DFT results

Compound & Space group & Theory & Result \\
\hline
tetragonal Y2ZrCu & P4/mmm & r2SCAN & Y–Cu nearest-neighbor distance 3.00 Å; Y–Zr nearest-neighbor distance 3.39 Å \\
rhombohedral ScTi2Fe9 & R-3m & r2SCAN & Fe–Fe nearest-neighbor distance 2.39 Å; Ti–Fe nearest-neighbor distance 2.80 Å; Sc–Fe nearest-neighbor distance 2.81 Å \\
MnH10As4O16 & P-1 & r2SCAN+U+rVV10 & H–O nearest-neighbor distance 0.99 Å; As–O nearest-neighbor distance 1.66 Å; Mn–O nearest-neighbor distance 2.14 Å \\
monoclinic SrCaAg & C2/m & r2SCAN & Ag–Ag nearest-neighbor distance 2.97 Å; Ca–Ag nearest-neighbor distance 3.12 Å; Sr–Ag nearest-neighbor distance 3.34 Å \\
YRh2Zn & P4/mmm & r2SCAN & Rh–Zn nearest-neighbor distance 2.78 Å; Y–Rh nearest-neighbor distance 2.78 Å \\
monoclinic Ba3Pr2UAs6 & C2/m & r2SCAN+rVV10 & U–As nearest-neighbor distance 2.80 Å; Pr–As nearest-neighbor distance 3.05 Å; Ba–As nearest-neighbor distance 3.26 Å \\
tetragonal Sc2PtAg & P4/mmm & r2SCAN & Sc–Ag nearest-neighbor distance 2.89 Å; Sc–Pt nearest-neighbor distance 2.89 Å \\
orthorhombic TaS2Br & Cmcm & r2SCAN+rVV10 & Ta–S nearest-neighbor distance 2.50 Å; Ta–Br nearest-neighbor distance 2.69 Å \\
tetragonal RbAgCdTe2 & I-4m2 & r2SCAN+rVV10 & Ag–Te nearest-neighbor distance 2.89 Å; Cd–Te nearest-neighbor distance 2.89 Å; Rb–Te nearest-neighbor distance 3.80 Å \\
monoclinic C9H6O3W & P2_1/m & r2SCAN+rVV10 & H–C nearest-neighbor distance 1.08 Å; C–O nearest-neighbor distance 1.16 Å; W–C nearest-neighbor distance 1.95 Å \\
trigonal Ni2GaTe3 & P-3m1 & r2SCAN+rVV10 & Ni–Te nearest-neighbor distance 2.50 Å; Ni–Ga nearest-neighbor distance 2.53 Å \\
orthorhombic Cu2MgF6 & Pnnm & r2SCAN & Cu–F nearest-neighbor distance 1.88 Å; Mg–F nearest-neighbor distance 1.97 Å \\
rhombohedral Zr6RhIn & R-3 & r2SCAN & Zr–Zr nearest-neighbor distance 2.75 Å; Zr–Rh nearest-neighbor distance 2.78 Å; Zr–In nearest-neighbor distance 3.14 Å \\
Ta2VF12 & P-1 & r2SCAN+U+rVV10 & Ta–F nearest-neighbor distance 1.85 Å; V–F nearest-neighbor distance 2.06 Å \\
tetragonal Y4Rh & I4/m & r2SCAN & Y–Rh nearest-neighbor distance 2.96 Å \\
tetragonal AgMg2SnSe4 & I-42m & r2SCAN+rVV10 & Mg–Se nearest-neighbor distance 2.58 Å; Ag–Se nearest-neighbor distance 2.64 Å; Sn–Se nearest-neighbor distance 2.71 Å \\